Li<sub>2</sub>Fe<sub>2</sub>PAs (P4mm, tetragonal), alternating spin-up and spin-down (001) planes
functional: PBEsol
magnetic moment: 0.0 μ_B/atom

Sr<sub>2</sub>HfTiO<sub>6</sub> (Amm2, orthorhombic), ε<sub>biax</sub> = -2% in the (001) plane
functional: PBE
remark: doubtful
directional harmonic mean hole mass ⟨1/m<sub>h</sub>*⟩⁻¹: 1.465 m0